Simulation summary

With r2SCAN+rVV10 on r2SCAN geometries, we obtain for the recoil ejection of F from the surface of aminated monoclinic HfO2(001), with 3.8 bridging NH2 and 3.8 bridging OH per nm², then modified (added HF: 5.7 per nm²) (kick along the outward normal to the F atom, which has 1 F-Hf bond to the surface and lies 2.32 Å below the highest atom, 1.06 nm² cell at 0 K) (remark: not checked against measurements) an E$_{removal}$ (neutral F to infinite separation, unrelaxed) of 7.39 eV.